{"formula": "tetragonal Ag2SiAs2", "sg": "I-42d", "xc": "r2SCAN meta-GGA", "remark": "has imaginary modes", "clamped-ion dielectric permittivity ε(∞)": 14.0, "refractive index": 3.74, "Δn": 0.115, "sub-bandgap reflectance": 0.334, "αel [Å³ per formula unit]": 20.0, "wavenumber of the highest-lying longitudinal polar phonon [cm-1]": 424}
{"formula": "monoclinic Ba2GeSi3O10", "sg": "P2_1", "xc": "r2SCAN meta-GGA", "clamped-ion dielectric permittivity ε(∞)": 2.70, "phonon contribution to the static permittivity": 5.34, "refractive index": 1.64, "Δn": 0.034, "sub-bandgap reflectance": 0.059, "αel [Å³ per formula unit]": 21.3}
{"formula": "monoclinic BaAg2SiTe2Se2", "sg": "C2", "xc": "HSE06 hybrid DFT", "clamped-ion dielectric permittivity ε(∞)": 7.14, "refractive index": 2.67, "Δn": 0.240, "sub-bandgap reflectance": 0.207, "αel [Å³ per formula unit]": 36.5}
{"formula": "trigonal PdSnF6", "sg": "P-31c", "xc": "HSE06 hybrid DFT", "clamped-ion dielectric permittivity ε(∞)": 2.46, "refractive index": 1.57, "Δn": 0.043, "sub-bandgap reflectance": 0.049, "αel [Å³ per formula unit]": 8.59}
{"formula": "V2O5", "sg": "P-1", "xc": "HSE06 hybrid DFT", "clamped-ion dielectric permittivity ε(∞)": 4.35, "refractive index": 2.08, "Δn": 0.580, "sub-bandgap reflectance": 0.124, "αel [Å³ per formula unit]": 12.0, "observed": "V2O5 (Pmmn): electronic permittivity 4, refractive index 2.42"}
{"formula": "triclinic C10H16CdN2O4S4", "sg": "P-1", "xc": "r²SCAN and r²SCAN+rVV10", "clamped-ion dielectric permittivity ε(∞)": 2.77, "phonon contribution to the static permittivity": 1.66, "refractive index": 1.67, "Δn": 0.162, "sub-bandgap reflectance": 0.062, "αel [Å³ per formula unit]": 34.8}
{"formula": "monoclinic LaBi5O9", "sg": "Cm", "xc": "r²SCAN and r²SCAN+rVV10", "remark": "has imaginary modes", "clamped-ion dielectric permittivity ε(∞)": 6.05, "refractive index": 2.46, "Δn": 0.075, "sub-bandgap reflectance": 0.178, "αel [Å³ per formula unit]": 36.9, "wavenumber of the highest-lying longitudinal polar phonon [cm-1]": 625}
{"formula": "rhombohedral lithium iron(III) phosphate (Li3Fe2(PO4)3)", "sg": "R-3", "xc": "HSE06 hybrid DFT", "clamped-ion dielectric permittivity ε(∞)": 3.01, "refractive index": 1.74, "Δn": 0.008, "sub-bandgap reflectance": 0.072, "αel [Å³ per formula unit]": 21.7}
{"formula": "tetragonal Zn4MnTe4Se", "sg": "I-4", "xc": "r²SCAN+rVV10 and PBEsol+U", "clamped-ion dielectric permittivity ε(∞)": 8.36, "phonon contribution to the static permittivity": 2.58, "refractive index": 2.89, "Δn": 0.003, "sub-bandgap reflectance": 0.236, "αel [Å³ per formula unit]": 46.6}
{"formula": "cubic Ba2BiSbO6", "xc": "r2SCAN meta-GGA", "remark": "has imaginary modes", "clamped-ion dielectric permittivity ε(∞)": 4.87, "refractive index": 2.21, "Δn": 0.000, "sub-bandgap reflectance": 0.142, "αel [Å³ per formula unit]": 21.2, "wavenumber of the highest-lying longitudinal polar phonon [cm-1]": 669}
{"formula": "MnFeV4O12", "sg": "C2", "xc": "HSE06 hybrid DFT", "clamped-ion dielectric permittivity ε(∞)": 4.20, "refractive index": 2.05, "Δn": 0.036, "sub-bandgap reflectance": 0.118, "αel [Å³ per formula unit]": 30.7}
{"formula": "tetragonal CaAu2F12", "sg": "P-4m2", "xc": "r²SCAN and r²SCAN+rVV10", "remark": "has imaginary modes", "clamped-ion dielectric permittivity ε(∞)": 2.55, "refractive index": 1.60, "Δn": 0.005, "sub-bandgap reflectance": 0.053, "αel [Å³ per formula unit]": 19.0, "wavenumber of the highest-lying longitudinal polar phonon [cm-1]": 685}
{"formula": "Ag2SeO3", "sg": "P21/c", "xc": "r2SCAN meta-GGA", "clamped-ion dielectric permittivity ε(∞)": 4.55, "phonon contribution to the static permittivity": 5.40, "refractive index": 2.13, "Δn": 0.079, "sub-bandgap reflectance": 0.131, "αel [Å³ per formula unit]": 11.3}
{"formula": "rhombohedral ZnIn2SnO6", "sg": "R3", "xc": "r2SCAN meta-GGA", "clamped-ion dielectric permittivity ε(∞)": 4.37, "phonon contribution to the static permittivity": 8.97, "refractive index": 2.09, "Δn": 0.051, "sub-bandgap reflectance": 0.124, "αel [Å³ per formula unit]": 15.2}
{"formula": "orthorhombic SrErCuS3", "sg": "Cmcm", "xc": "r2SCAN meta-GGA", "clamped-ion dielectric permittivity ε(∞)": 6.00, "phonon contribution to the static permittivity": 8.48, "refractive index": 2.45, "Δn": 0.174, "sub-bandgap reflectance": 0.176, "αel [Å³ per formula unit]": 19.2}
{"formula": "Sr2Mg2P3", "sg": "C2/m", "xc": "r2SCAN meta-GGA", "clamped-ion dielectric permittivity ε(∞)": 7.51, "phonon contribution to the static permittivity": 7.08, "refractive index": 2.74, "Δn": 0.115, "sub-bandgap reflectance": 0.216, "αel [Å³ per formula unit]": 27.5}